Computed values

Crystal, Symmetry, Case, Functional, Remark, Result
Mo2Co3Si4, Imm2, +1.2% biaxial strain in the (001) plane, mBEEF, -, DOS within ~0.2 eV of EF 0.724 states/eV per atom
TiIn, P4/mmm, -, DFT (r2SCAN), -, DOS within ~0.2 eV of EF 1.156 states/eV per atom; Fermi-surface average of vF 2.825 10⁵ m/s
SrAs, C2/m, -, DFT (LDA), "doubtful: the average over energy may be far from the value at the Fermi level itself, and can even change the other way", DOS within ~0.2 eV of EF 0.530 states/eV per atom
Ti2BN, Cmcm, +3% uniaxial strain along [010], rSCAN, -, DOS within ~0.2 eV of EF 0.373 states/eV per atom
Al4RuCo4Ni, P4/mmm, -, DFT (LDA), -, DOS within ~0.2 eV of EF 0.798 states/eV per atom; spin polarisation of the electronic states near the Fermi level -36.76 %; maximum local spin moment 0.825 μ_B
Mo4GaGeC2, P-6m2, -3% uniaxial strain along [0001], TM, -, DOS within ~0.2 eV of EF 0.530 states/eV per atom
CmO2, Fm-3m, "-1.5% biaxial strain in the (111) plane, other dimensions held", PBEsol+SOC, doubtful, DOS within ~0.2 eV of EF 0.575 states/eV per atom
Co2AuSn4, R-3m, at 10 GPa, DFT (r2SCAN), -, DOS within ~0.2 eV of EF 0.427 states/eV per atom
V2ZrTiSi4, "Pm, #6", -, MS2, -, DOS within ~0.2 eV of EF 0.581 states/eV per atom
CaRhInSn, "Cmc21, #36", under 2 GPa, DFT-PBEsol, -, DOS within ~0.2 eV of EF 0.456 states/eV per atom; GH 38.25 GPa; isotropic Young's modulus in the Voigt–Reuss–Hill (VRH) scheme 100.2 GPa; ν_VRH 0.310; longitudinal wave speed cL in a polycrystal 4.331 km/s; polycrystalline transverse sound velocity 2.274 km/s
Co3Ti2Si, "P-3m1, #164", -, DFT (r2SCAN), -, DOS within ~0.2 eV of EF 0.264 states/eV per atom; spin polarisation of the electronic states near the Fermi level 99.67 %; maximum local spin moment 1.324 μ_B
Sb4GaN4As, "I-4m2, #119", at the lattice parameters of In4GaN4As, vdW-DF-cx, doubtful, DOS within ~0.2 eV of EF 0.396 states/eV per atom
IrPtPdSi3, P4mm, -, DFT-PBEsol, -, DOS within ~0.2 eV of EF 0.582 states/eV per atom
copper, "Fm-3m, #225", "under uniaxial strain of +3% in the [001] direction, other dimensions fixed", DFT (LDA), -, DOS within ~0.2 eV of EF 0.292 states/eV per atom; Fermi-surface average of vF 11.09 10⁵ m/s; strain energy per atom 6.325 meV atom⁻¹; longitudinal stress in uniaxial tension (+) or compression (−) 6.323 GPa
SrMgAl4, "P6/mmm, #191", at the lattice parameters of SrMgGa4, DFT-PBEsol, -, DOS within ~0.2 eV of EF 0.406 states/eV per atom
zinc silicon nitride, "R-3m, #166", -, WC, -, DOS within ~0.2 eV of EF 0.192 states/eV per atom; Fermi-surface average of vF 2.492 10⁵ m/s